amorphous SiO2 of low density, one Kr atom, at one cell's bottleneck, in a ring of 9 Si and 9 O atoms, centred 2.58 Å from the nearest atom of the undisturbed glass, closest contact Kr to O 2.88 Å by r2SCAN+rVV10 (remark: the glass is a bond-switching model) => length of the hop over the barrier 5.5 Å, largest net move of an atom of the glass in the hop over the barrier 0.0 Å, barrier of that single hop from its shallower side (at coarser settings) 0.45 eV, barrier of that single hop from its deeper side (at coarser settings) 0.47 eV
OSG (SiCOH) with one methyl group per Si atom (modeled as Si₂₂C₂₂O₃₃H₆₆), one NH3 molecule, at the bottleneck in one periodic cell, closest contact 1.97 Å between H of the gas and H of the glass, opening centred 1.61 Å from the nearest atom of the undisturbed structure by r2SCAN+rVV10 (remark: the glass is a bond-switching model; one of the path's saddles is unconfirmed, so the barrier may be too low; a lower path may be missing; the top is approximate, as no saddle converged) => length of the hop over the barrier 3.4 Å, largest net move of an atom of the glass in the hop over the barrier 1.0 Å, barrier of that single hop from its shallower side (at coarser settings) 0.00 eV, barrier of that single hop from its deeper side (at coarser settings) 0.35 eV
amorphous SiOC (9 at.% C, no H, modeled as Si₄₂C₁₀O₆₄), one Ne atom, at the migration bottleneck of one glass model, inside a ring with 9 Si and 9 O members, centred 2.44 Å from the nearest atom before gas insertion, tightest contact 2.49 Å from guest Ne to host O by r2SCAN+rVV10 (remark: the glass is a bond-switching model) => length of the hop over the barrier 3.8 Å, largest net move of an atom of the glass in the hop over the barrier 0.0 Å, barrier of that single hop from its shallower side (at coarser settings) 0.15 eV, barrier of that single hop from its deeper side (at coarser settings) 0.20 eV